First-principles data

We ran HISS on TaMn₄Ru (F4̄3m) and found that its lowest q = 0 optical phonon frequency ν_opt (minus sign if imaginary) is 141.9 1/cm.
When alpha-rubidium azide (I4/mcm) is calculated with r²SCAN, the lowest q = 0 optical phonon frequency ν_opt (minus sign if imaginary) is 67.85 1/cm, the mean electronic dielectric constant ε∞ is 2.460, the mean long-wavelength refractive index is 1.568 and the double refraction (ne − no) is -0.196.
We ran PET-MAD-S 1.6+D3(BJ) (machine-learned potential) on BaSrSi (F-43m) and found that its lowest q = 0 optical phonon frequency ν_opt (minus sign if imaginary) is 102.6 1/cm.
We ran r²SCAN on MgAgAl4 (C2/m) (+2.4% biaxial strain in the (001) plane, other dimensions held) and found that its lowest q = 0 optical phonon frequency ν_opt (minus sign if imaginary) is 69.82 1/cm.
When CdHg₄Se₃Te₂ (Imm2) ((001) biaxial strain, ε∥ = +1.6%, ε⊥ = 0) is calculated with r²SCAN, the lowest q = 0 optical phonon frequency ν_opt (minus sign if imaginary) is 16.49 1/cm.
We ran r²SCAN on Ti₅VNiPd (Pmm2) and found that its lowest q = 0 optical phonon frequency ν_opt (minus sign if imaginary) is 144.6 1/cm.
We ran CAM-B3LYP on Cd₂Zn₂SSe₃ (Amm2) and found that its lowest q = 0 optical phonon frequency ν_opt (minus sign if imaginary) is 45.27 1/cm.
When CaMg₅P₄ (P3̄m1) ((0001) biaxial strain, ε∥ = +2.4%, ε⊥ = 0) is calculated with SevenNet-l3i5+D3(BJ) (machine-learned potential), the lowest q = 0 optical phonon frequency ν_opt (minus sign if imaginary) is 76.19 1/cm.